Computed values

calcium- and titanium-codoped wurtzite AlN, with 25% and 25% of cation sites occupied, respectively, zero pressure, one Al24Ca12Ti12N48 SQS, single-domain state by LDA (remark: not checked against measurements) -> piezoelectric constant e33 2.07 C/m², piezoelectric constant e31 -0.60 C/m², piezoelectric constant e15 -0.31 C/m², piezoelectric constant e31,f of a clamped film -2.00 C/m²
polar Pca2₁ HfO2 with anion-site N at 3.12% and charge-compensating O vacancies at 1.56% of the O sites, film orientation: (111), biaxial strain: 0%, cell: Hf32O61N2, single domain, long axis: 1, polarization direction (fluorite reference): 3 by PBEsol (remark: not checked against measurements) -> piezoelectric constant e33 -1.08 C/m², piezoelectric constant e31 -1.38 C/m², piezoelectric constant e32 -1.26 C/m², piezoelectric constant e15 -0.19 C/m², piezoelectric constant e24 0.64 C/m²